At the r2SCAN meta-GGA level, a neutral Se-on-S antisite (site 3 of 3) in Zn6S5Se [C2] (36-atom cell, from the pure elements) shows a formation energy of 0.3 eV.

At the DFT (PBEsol) level, a neutral O interstitial in Ge2C [I41/amd] (30-atom cell, C-rich) shows a formation energy of -1.9 eV.

According to DFT (PBEsol), a neutral vanadium-on-Ti antisite (site 2 of 2) in ZrTi2VN4 [F222, no. 22] (32-atom cell, from the pure elements) (remark: doubtful) has a formation energy of 1.6 eV.

According to r2SCAN meta-GGA, the point defect V_C× (site 2 of 4) in HfTi5C3 [C2/m, no. 12] (36-atom cell, from the pure elements) has a formation energy of 2.7 eV.

At the DFT (PBEsol) level, the point defect Hf_Zr× (15-fold site) in Hf3Zr7Ga3Sb3 [P-62m, no. 189] (32-atom cell, from the pure elements) shows a formation energy of 0.3 eV.

At the HSE06 hybrid DFT level, the point defect C_i× in tI32-BaGe3 (32-atom cell, from the pure elements) (remark: doubtful: it includes the strain energy of another functional's geometry) shows a formation energy of 2.6 eV.

At the r2SCAN meta-GGA level, the point defect V_Co× in NbRuCoNi [Pmmm, no. 47] (32-atom cell, from the pure elements) (remark: doubtful: it includes the strain energy of another functional's geometry) shows a formation energy of 1.7 eV.

At the r2SCAN+D3(BJ)+SOC level, a neutral C interstitial in Si3C2Ge [P-4m2] (48-atom cell, from the pure elements) (remark: doubtful: it includes the strain energy of another functional's geometry) shows a formation energy of 2.6 eV.

According to r2SCAN meta-GGA, the point defect V_Cu× (site 2 of 3) in ZrCu9In2 [R-3m, no. 166] (36-atom cell, from the pure elements) has a formation energy of 1.3 eV.

At the PET-MAD-S 1.6 (machine-learned potential) level, a neutral Bi interstitial in Ge3Bi2S6 [R3m] (33-atom cell, from the pure elements) (remark: doubtful: it includes the strain energy of another functional's geometry) shows a formation energy of 0.9 eV.

At the r2SCAN meta-GGA level, the point defect O_i× in wolframite-type FeVO4 [P2/c, no. 13] (24-atom cell, from the pure elements) (remark: not the ground state) shows a formation energy of 2.5 eV.

At the r2SCAN meta-GGA level, the point defect V_Zr× (5-fold site) in Zr2TiC2 [C2/m, no. 12] (30-atom cell, from the pure elements) shows a formation energy of 7.1 eV.

According to r2SCAN-L, the point defect B_i× in Y2NiSi3 [P6/mmm, no. 191] (24-atom cell, from the pure elements) (remark: doubtful: it includes the strain energy of another functional's geometry) has a formation energy of 1.4 eV.

At the WC level, the point defect V_O× (3-fold site) in Al3PO7 [R3m, no. 160] (33-atom cell, from the pure elements) (remark: doubtful: it includes the strain energy of another functional's geometry) shows a formation energy of 6.9 eV.

At the DFT (PBEsol) level, a neutral B-on-Al antisite in Ga3Al2B3P8 [P222] (32-atom cell, from the pure elements) shows a formation energy of 0.7 eV.

According to r2SCAN meta-GGA, the point defect V_Ge× in Pt4Pd5Ge4 [P-1, no. 2] (26-atom cell, from the pure elements) has a formation energy of 1.9 eV.

At the MACE-MPA-0 (machine-learned potential) level, the point defect Ca_Pd× (site 2 of 4) in Ca2MnPd9 [P4/mmm, no. 123] (24-atom cell, from the pure elements) shows a formation energy of -0.4 eV.

According to r2SCAN+D3(BJ)-ATM, a neutral Cu interstitial in Ba2TaAs3 [Cmcm] (24-atom cell, from the pure elements) has a formation energy of 1.3 eV.

At the r2SCAN meta-GGA level, the point defect V_Cu× (next to 10 Cu and 2 Ni) in CoNi2Cu5 [Pm, no. 6] (32-atom cell, from the pure elements) shows a formation energy of 1.3 eV.

According to r2SCAN meta-GGA, the point defect V_Ta× (site 1 of 3) in Ta5CN4 [P-6m2, no. 187] (40-atom cell, from the pure elements) has a formation energy of 4.0 eV.

At the HSE06 hybrid DFT level, the point defect Zn_Y× in Mg3Y3AgZn2 [P31m, no. 157] (27-atom cell, from the pure elements) (remark: doubtful: it includes the strain energy of another functional's geometry) shows a formation energy of 1.4 eV.

At the SevenNet-l3i5 (machine-learned potential) level, the point defect H_i× in In5Al2N2P5 [Imm2, no. 44] (28-atom cell, from the pure elements) shows a formation energy of 0.7 eV.

At the PET-MAD-S 1.6 (machine-learned potential) level, the point defect B_P× in BaIr2BP [I4mm, no. 107] (25-atom cell, from the pure elements) shows a formation energy of 0.9 eV.

At the optB88-vdW level, the point defect V_Te× (site 3 of 3) in Mo2Re2S5Te3 [Pm, no. 6] (48-atom cell, from the pure elements) (remark: doubtful: it includes the strain energy of another functional's geometry) shows a formation energy of 0.7 eV.

According to MACE-MPA-0 (machine-learned potential), the point defect Si_Ge× in GeSi5 [P-6m2, no. 187] (48-atom cell, Si-rich) has a formation energy of 0.0 eV.

According to r2SCAN+rVV10, the point defect Kr_i× in BeZnTe2 [Pmc2_1, no. 26] (32-atom cell, from the pure elements) has a formation energy of 4.0 eV.

According to r2SCAN meta-GGA, the point defect Se_S× (site 1 of 7) in ordered CdS0.875Se0.125 [P3m1, no. 156] (48-atom cell, from the pure elements) has a formation energy of 0.1 eV.

At the HSE06 hybrid DFT level, the point defect V_C× in CsCoC4O4 [I-4, no. 82] (40-atom cell, from the pure elements) shows a formation energy of 1.3 eV.

At the r2SCAN+SOC level, the point defect P_Pd× in BaPd4SnP2 [P4/mmm, no. 123] (32-atom cell, from the pure elements) (remark: doubtful: it includes the strain energy of another functional's geometry) shows a formation energy of 0.9 eV.

According to r2SCAN meta-GGA, the point defect V_S× (site 4 of 4) in Sn4S6SeTe [Cm, no. 8] (24-atom cell, from the pure elements) has a formation energy of 1.6 eV.

At the DFT (PBEsol) level, the point defect Ag_In× in Ca2AgIn [Fm-3m, no. 225] (32-atom cell, from the pure elements) shows a formation energy of 0.3 eV.

At the PET-OMat-S (machine-learned potential) level, the point defect Zn_Se× (site 2 of 3) in ordered ZnS0.5Se0.5 [P1, no. 1] (36-atom cell, from the pure elements) shows a formation energy of 3.9 eV.